Computed values

We ran RPBE//rev-vdW-DF2 on Rh(CH3C(O)CHC(CH2)O)* → Rh* + CH3C(O)CHC(CH2)O* on Rh(100) (remark: the barrier may be too low, as DFT didn't follow the whole path; an earlier saddle may be higher) and found that its energy barrier for the surface reaction from the adsorbed initial state is 1.09 eV.
We ran optB88-vdW//rev-vdW-DF2 on the surface reaction (CH3)3CNH2* → CH3C(CH2)(CH3)NH2* + H* over Ir(111) in the presence of 3.1 adsorbed acac groups per nm² (1.61 nm² cell, acac: acetylacetonate) (remark: the same calculation in rev-vdW-DF2 missed its lab check on clean surfaces' barriers; the layer rearranges into a higher form than its reference, and a lower one may exist; the layer has a lower arrangement that the search missed; the search may have missed a lower arrangement of the layer) and found that its energy barrier for the surface reaction from the adsorbed initial state is 0.78 eV.